1. Al, (001)-oriented film, about 10 Å thick, with Ag for the outermost Al: LDA (remark: doubtful) density of states within about 0.2 eV of the Fermi level 0.436 states/eV per atom
2. RuNi [R-3m], (11-20) surface, 9.1 Å film: WC density of states within about 0.2 eV of the Fermi level 1.778 states/eV per atom
3. MgMnGe, (001)-oriented film, about 13 Å thick: LDA (remark: doubtful) density of states within about 0.2 eV of the Fermi level 0.573 states/eV per atom, spin polarisation near the Fermi level -21.71 %
4. MoGeSi(010) surface [Fdd2, #43], 11.0 Å film: PBEsol density of states within about 0.2 eV of the Fermi level 0.696 states/eV per atom
5. Au3CuSn4 [C2/m], (100) surface, 16.5 Å film: PW91 density of states within about 0.2 eV of the Fermi level 0.460 states/eV per atom
6. CuAl4 [Immm], (001) surface, 21.1 Å film: r²SCAN density of states within about 0.2 eV of the Fermi level 0.367 states/eV per atom
7. Co2NiSi6(11-20) surface [P-3m1, #164], 3.8 Å film: PBEsol density of states within about 0.2 eV of the Fermi level 0.491 states/eV per atom
8. NiAs-type CrSe(10-10) surface [P6_3/mmc, #194], 13.1 Å film: BLYP (remark: not the ground state) density of states within about 0.2 eV of the Fermi level 0.424 states/eV per atom, spin polarisation near the Fermi level 51.22 %, largest spin moment on one atom 4.036 μB